HSE06 on r²SCAN geometries run on amorphous Ga-Zn-O with Ga:Zn = 1:2, Zn atom (neighbours O at 1.84, 1.87 and 2.07 Å; nearest metal Zn at 2.81 Å; 2.16 Å from the defect) at an O vacancy (charge +1; the missing O was bonded to 1 Ga and 3 Zn; nearest metals Ga at 2.0 Å, Zn at 2.2 Å, Zn at 2.3 Å, Zn at 2.7 Å and Zn at 3.3 Å) (remark: not checked against measurements; a learned potential made the glass; the isotropic part lacks core polarization; this form is never the stable one in HSE06) finished: zinc-67 isotropic hyperfine constant = 4.9 MHz, smallest-magnitude principal value of the ⁶⁷Zn hyperfine tensor = 1.7 MHz, ⁶⁷Zn hyperfine coupling A_yy (intermediate-magnitude principal value) = 4.4 MHz, largest-magnitude principal component of the zinc-67 hyperfine interaction = 8.7 MHz
LAK on r²SCAN geometries run on amorphous Ga-Zn oxide (Ga:Zn = 1:5), Zn atom (neighbours O at 1.93, 1.97, 2.03 and 2.08 Å; nearest metal Zn at 2.86 Å; 4.25 Å from the defect) at an O vacancy (charge +1; the missing O was bonded to 2 Ga and 1 Zn; nearest metals Ga at 1.6 Å, Ga at 1.9 Å, Zn at 2.2 Å, Zn at 3.0 Å and Zn at 3.4 Å) (remark: not checked against measurements; a learned potential made the glass; the structure isn't a minimum in HSE06; the isotropic part lacks core polarization; this form is never the stable one in HSE06) finished: zinc-67 isotropic hyperfine constant = 6.1 MHz, smallest-magnitude principal value of the ⁶⁷Zn hyperfine tensor = 5.5 MHz, ⁶⁷Zn hyperfine coupling A_yy (intermediate-magnitude principal value) = 5.6 MHz, largest-magnitude principal component of the zinc-67 hyperfine interaction = 7.2 MHz
LAK on r²SCAN geometries run on a-In–Ga–Zn–O with cation ratio In:Ga:Zn = 1:1:2, Zn atom (neighbours O at 1.93, 1.95, 1.95 and 2.12 Å; H at 1.96 Å; nearest metal Zn at 2.98 Å; 1.96 Å from the defect) at interstitial H (charge 0; as H on metal; nearest metals Zn at 1.7 Å, Zn at 2.0 Å, Ga at 2.6 Å, Ga at 3.3 Å and In at 3.3 Å) (remark: a learned potential made the glass; the structure isn't a minimum in HSE06; the isotropic part lacks core polarization; this form is never the stable one in HSE06) finished: zinc-67 isotropic hyperfine constant = -35.9 MHz, smallest-magnitude principal value of the ⁶⁷Zn hyperfine tensor = -26.6 MHz, ⁶⁷Zn hyperfine coupling A_yy (intermediate-magnitude principal value) = -38.2 MHz, largest-magnitude principal component of the zinc-67 hyperfine interaction = -42.9 MHz
LAK on r²SCAN geometries run on amorphous InGaZnO4, Zn atom (neighbours O at 1.97, 2.06, 2.07, 2.15 and 2.30 Å; H at 2.00 Å; nearest metal Zn at 2.73 Å; 2.0 Å from the defect) at interstitial H (charge 0; as H on metal; nearest metals Zn at 1.7 Å, Zn at 2.0 Å, Ga at 2.7 Å, Zn at 2.9 Å and In at 3.2 Å) (remark: a learned potential made the glass; the isotropic part lacks core polarization; this form is never the stable one in HSE06) finished: zinc-67 isotropic hyperfine constant = -18.1 MHz, smallest-magnitude principal value of the ⁶⁷Zn hyperfine tensor = -10.4 MHz, ⁶⁷Zn hyperfine coupling A_yy (intermediate-magnitude principal value) = -21.6 MHz, largest-magnitude principal component of the zinc-67 hyperfine interaction = -22.3 MHz
HSE06 on r²SCAN geometries run on amorphous Ga-Zn-O with Ga:Zn = 2:1, Zn atom (neighbours O at 2.07, 2.07, 2.09, 2.11 and 2.22 Å; nearest metal Zn at 2.95 Å; 4.59 Å from the defect) at an O vacancy (charge +1; the missing O was bonded to 3 Ga; nearest metals Ga at 1.9 Å, Ga at 2.1 Å, Ga at 2.4 Å, Ga at 2.8 Å and Zn at 3.1 Å) (remark: not checked against measurements; a learned potential made the glass; the isotropic part lacks core polarization; this form is never the stable one in HSE06) finished: zinc-67 isotropic hyperfine constant = 14.7 MHz, smallest-magnitude principal value of the ⁶⁷Zn hyperfine tensor = 14.1 MHz, ⁶⁷Zn hyperfine coupling A_yy (intermediate-magnitude principal value) = 14.2 MHz, largest-magnitude principal component of the zinc-67 hyperfine interaction = 15.7 MHz
DFT (r2SCAN) run on amorphous Ga-Zn-O with Ga:Zn = 1:1, Zn atom (neighbours O at 1.90, 1.94, 2.02 and 2.15 Å; nearest metal Ga at 3.05 Å; 6.2 Å from the defect) at an O vacancy holding one H (charge 0; as H on metal; the missing O was bonded to 1 Ga and 3 Zn; nearest metals Zn at 1.7 Å, Zn at 2.0 Å, Ga at 2.2 Å, Zn at 2.3 Å and Ga at 3.3 Å) (remark: not checked against measurements; a learned potential made the glass; the isotropic part lacks core polarization; this form is never the stable one in HSE06) finished: zinc-67 isotropic hyperfine constant = 20.7 MHz, smallest-magnitude principal value of the ⁶⁷Zn hyperfine tensor = 19.8 MHz, ⁶⁷Zn hyperfine coupling A_yy (intermediate-magnitude principal value) = 20.1 MHz, largest-magnitude principal component of the zinc-67 hyperfine interaction = 22.1 MHz
HSE06 on r²SCAN geometries run on amorphous In-Zn-O with In:Zn = 1:3, Zn atom (neighbours O at 1.92, 1.95 and 1.98 Å; H at 1.63 Å; nearest metal Zn at 2.82 Å; 1.63 Å from the defect) at an O vacancy holding two H (charge +1; as two H on metals; the missing O was bonded to 1 In and 3 Zn; nearest metals Zn at 1.9 Å, Zn at 2.1 Å, Zn at 2.2 Å, In at 2.4 Å and Zn at 3.0 Å) (remark: a learned potential made the glass; the structure isn't a minimum in HSE06; the isotropic part lacks core polarization; this form is never the stable one in HSE06) finished: zinc-67 isotropic hyperfine constant = 32.1 MHz, smallest-magnitude principal value of the ⁶⁷Zn hyperfine tensor = 24.9 MHz, ⁶⁷Zn hyperfine coupling A_yy (intermediate-magnitude principal value) = 27.8 MHz, largest-magnitude principal component of the zinc-67 hyperfine interaction = 43.6 MHz
HSE06 on r²SCAN geometries run on a-In–Ga–Zn–O with cation ratio In:Ga:Zn = 1:3:6, Zn atom (neighbours O at 1.93, 2.07 and 2.17 Å; H at 1.59 Å; nearest metal Ga at 2.72 Å; 1.59 Å from the defect) at an O vacancy holding one H (charge 0; as H on metal; the missing O was bonded to 1 Ga and 2 Zn; nearest metals Ga at 1.7 Å, Zn at 1.8 Å, Zn at 2.2 Å, Zn at 2.6 Å and Ga at 3.2 Å) (remark: not checked against measurements; a learned potential made the glass; the isotropic part lacks core polarization; this form is never the stable one in HSE06) finished: zinc-67 isotropic hyperfine constant = -22.6 MHz, smallest-magnitude principal value of the ⁶⁷Zn hyperfine tensor = -11.7 MHz, ⁶⁷Zn hyperfine coupling A_yy (intermediate-magnitude principal value) = -24.7 MHz, largest-magnitude principal component of the zinc-67 hyperfine interaction = -31.4 MHz
LAK on r²SCAN geometries run on a-In–Ga–Zn–O with cation ratio In:Ga:Zn = 5:1:6, Zn atom (neighbours O at 1.95, 1.97, 1.97 and 2.06 Å; H at 1.91 Å; nearest metal Zn at 2.89 Å; 1.91 Å from the defect) at interstitial H (charge 0; as H on metal; nearest metals Zn at 1.8 Å, Zn at 1.9 Å, In at 2.1 Å, Zn at 2.1 Å and In at 3.2 Å) (remark: a learned potential made the glass; the structure isn't a minimum in HSE06; the isotropic part lacks core polarization; this form is never the stable one in HSE06) finished: zinc-67 isotropic hyperfine constant = -20.3 MHz, smallest-magnitude principal value of the ⁶⁷Zn hyperfine tensor = -11.9 MHz, ⁶⁷Zn hyperfine coupling A_yy (intermediate-magnitude principal value) = -23.6 MHz, largest-magnitude principal component of the zinc-67 hyperfine interaction = -25.3 MHz
HSE06 on r²SCAN geometries run on a-In–Ga–Zn–O with cation ratio In:Ga:Zn = 1:1:4, Zn atom (neighbours O at 1.93, 1.95 and 1.95 Å; nearest metal Zn at 2.85 Å; 1.87 Å from the defect) at an O vacancy (charge +1; the missing O was bonded to 4 Zn; nearest metals Zn at 1.9 Å, Zn at 1.9 Å, Zn at 2.7 Å, Zn at 2.7 Å and Zn at 3.4 Å) (remark: not checked against measurements; a learned potential made the glass; it may ionize in a larger cell; the isotropic part lacks core polarization; this form is never the stable one in HSE06) finished: zinc-67 isotropic hyperfine constant = 121 MHz, smallest-magnitude principal value of the ⁶⁷Zn hyperfine tensor = 111 MHz, ⁶⁷Zn hyperfine coupling A_yy (intermediate-magnitude principal value) = 115 MHz, largest-magnitude principal component of the zinc-67 hyperfine interaction = 136 MHz
HSE06 on r²SCAN geometries run on amorphous In-Zn-O with In:Zn = 1:2, Zn atom (neighbours O at 1.91, 1.92 and 1.95 Å; nearest metal In at 2.84 Å; 1.73 Å from the defect) at an O vacancy (charge +1; the missing O was bonded to 2 In and 1 Zn; nearest metals Zn at 1.7 Å, In at 1.8 Å, In at 2.3 Å, In at 3.3 Å and Zn at 3.6 Å) (remark: not checked against measurements; a learned potential made the glass; the isotropic part lacks core polarization; this form is never the stable one in HSE06) finished: zinc-67 isotropic hyperfine constant = 132 MHz, smallest-magnitude principal value of the ⁶⁷Zn hyperfine tensor = 120 MHz, ⁶⁷Zn hyperfine coupling A_yy (intermediate-magnitude principal value) = 123 MHz, largest-magnitude principal component of the zinc-67 hyperfine interaction = 152 MHz
HSE06 on r²SCAN geometries run on amorphous In-Zn-O with In:Zn = 1:1, Zn atom (neighbours O at 1.97, 1.98, 2.04, 2.06 and 2.15 Å; nearest metal Zn at 2.81 Å; 3.72 Å from the defect) at interstitial H (charge 0; as H on metal; nearest metals Zn at 1.8 Å, Zn at 1.8 Å, In at 3.6 Å, In at 3.6 Å and Zn at 3.6 Å) (remark: a learned potential made the glass; the isotropic part lacks core polarization; this form is never the stable one in HSE06) finished: zinc-67 isotropic hyperfine constant = -5.2 MHz, smallest-magnitude principal value of the ⁶⁷Zn hyperfine tensor = -4.3 MHz, ⁶⁷Zn hyperfine coupling A_yy (intermediate-magnitude principal value) = -5.4 MHz, largest-magnitude principal component of the zinc-67 hyperfine interaction = -5.9 MHz